Simulation summary

An O atom (bonded to 2 Ga and 1 Zn at 1.86 to 2.01 Å) in gallium zinc oxide (amorphous, 5 Ga per 1 Zn) (quenched structure 5, no defects) was studied in LAK on r²SCAN geometries (remark: such values missed their lab check; a learned potential made the glass), where its ¹⁷O quadrupolar coupling constant C_Q equals 5.12 MHz. GeTe (R3m, no. 160) (polar rhombohedral structure, uniaxial tension along [10-11], other stresses relaxed) was studied in r2SCAN, where its Cauchy stress at 13.8% tensile strain equals 1.69 GPa, its Cauchy stress at 15% tensile strain equals 1.66 GPa and its Cauchy stress at 17.5% tensile strain equals 1.37 GPa. A surface Hf atom (bonded to 5 O, and to F and Xe of the adsorbate; 1.0 Å below the adsorbate-free surface's top heavy atom) beside reacted XeF2 (split into Xe (on Hf) and 2 × F (on Hf)) on bare monoclinic HfO2(001) (coverage 0.95 per nm²) was studied in r²SCAN ΔSCF on r²SCAN+rVV10 geometries (remark: its lab check passed, but had no case like this; the surface is metastable, as it has a lower form; its calibration, in a metal, may not carry over; other products may be lower; less sure for a transition metal in a compound), where its Hf 4f7/2 core ionization energy (relative to the vacuum level of the surface with no adsorbate, calibrated using one experimental peak) equals 22.36 eV. Within HSE06//r²SCAN+rVV10, the reaction 1/2 F2(g) → F(surface) on F adsorbed on clean Si(111)-2×2 (adatom and rest-atom structure), 19.5 atoms/nm² (1.53 nm² surface cell) (remark: r2SCAN+rVV10 missed its lab check on metals; a rebuilt layer, which a real surface needn't reach) is found to have an integral reaction energy at this coverage, averaged from zero coverage of -4.28 eV and an incremental reaction energy, averaged from 15.6 per nm² up to this coverage of -3.99 eV.